DFT results

formula & system & theory & remark & energy of the proposed path's top less that on the clean surface, both relative to the gas [eV] \\
\hline
H abstraction from BH₃* forming BH₂* and H* on Ir(111) functionalized with 3.1 acac per nm² & 1.61 nm² cell, acac: acetylacetonate & rev-vdW-DF2 & this method missed its lab check on clean surfaces' barriers; the layer has a lower arrangement that the search missed; the search may have missed a lower arrangement of the layer; no saddle was found on the path; the clean surface's cell may differ in width; the clean surface's value is doubtful; further bonds break past the saddle; the top lies below the separated reactants or products & 0.44 \\